ScTi$_2$Sb in Cmcm
functional: r2SCAN
remark: The state that began with all its spins parallel has lost its moments, and lies 4.0 meV per spin above this order in r2SCAN, which is far less than parallel spins do in the model. So its spins don't follow the model, and none of these values can be relied on
antiferromagnetic ordering temperature: 92 K
T$_{ord}$ (mean field): 294 K